DFT results

crystal  space group  system  functional  surface energy per unit area [J m-2]
Zn3SnGe2Sb2Te2  I-4m2  (101) surface  r2SCAN+rVV10  0.6